First-principles data

- monoclinic ZrO₂, Tc substitutional on Zr (TcZr), q = +1, S = 1, approximate C1 symmetry: r²SCAN on HSE06 geometries net spin on all the O atoms 0.41 electrons, net spin on all the Tc atoms 1.56 electrons, net spin on all the Zr atoms 0.04 electrons